DFT results

TASK predicts that the H-decorated V_O near the interface of SiO2 on the polar faces of 4H-polytype SiC (5.0 Å into the amorphous SiO2 from interface 1, the Si face, (0001), of 4H-SiC against SiO2) (remark: one site in one model; one charge is only metastable; the passivant doesn't stay bonded at the defect; its depth differs with its charge; the same calculation in HSE06 missed its lab check) has an ε(+3/+2) − E_VBM, 4H-SiC of -0.05 eV, an ε(+3/+1) − E_VBM, 4H-SiC of -1.87 eV and an ε(+2/+1) − E_VBM, 4H-SiC of -3.69 eV.